[HSE06] GaNbO4 (gallium orthoniobate) [No. 13], (001) face, 12.4-Å-thick slab: CBM depth below vacuum = 3.61 eV
[SevenNet-0 (machine-learned potential)] Sn4SbP2 [No. 166]: minimum optical phonon frequency ω_min at the Γ point (imaginary modes negative) = 42.93 cm-1
[r2SCAN] Nb4Pt [C2/m], (100) surface, 19.9 Å film: calculated E_gap = 0.00 eV
[HSE06] CaLaN4 [No. 5], Cd_{Ca} defect, 1-in-4 replacement: near-Fermi-level density of states (DOS, window half-width ≈ 0.4 eV) = 0.385 states/eV per atom
[HSE06] 2H-niobium(IV) sulfide [No. 194], F_{S} defect, 1-in-16 replacement (remark: doubtful: the cells may differ in a second way, such as a distortion that only some of them made, so their differences needn't come from the stated change): near-Fermi-level density of states (DOS, window half-width ≈ 0.4 eV) = 0.434 states/eV per atom
[r2SCAN] Ti3Ir2In3 [No. 189]: near-Fermi-level density of states (DOS, window half-width ≈ 0.2 eV) = 0.333 states/eV per atom
[optPBE-vdW] BaAgSbSe3 [No. 11] (remark: doubtful: it includes the strain energy of another functional's geometry): ΔEf = -0.84 eV atom⁻¹
[PBEsol] hcp elemental cadmium [No. 194], neutral H_{i} defect, supercell size: 36 atoms (remark: doubtful: it relaxed to a cell whose proportions differ from the given one's by over 8%): near-Fermi-level density of states (DOS, window half-width ≈ 0.4 eV) = 0.352 states/eV per atom
[AM05] Co4GaAl3 [Pmmm], neutral Al vacancy (site 1 of 2), 32-atom cell: near-Fermi-level density of states (DOS, window half-width ≈ 0.4 eV) = 0.456 states/eV per atom
[r2SCAN+SOC] La2Pd4InAl3 [No. 21], neutral V_{Al} defect (5-fold site), supercell size: 30 atoms: near-Fermi-level density of states (DOS, window half-width ≈ 0.4 eV) = 0.596 states/eV per atom
[PET-OMat-S (machine-learned potential)] In7AlSb8 [Amm2], neutral Al interstitial, 32-atom cell, from the pure elements: E_form = 1.49 eV
[TASK] M-yttrium orthotantalate [No. 15], La_{Ta} defect, 1-in-8 replacement: net magnetic moment of the simulation cell (spin only) = 2 μB, maximum site-projected spin moment = 0.530 μB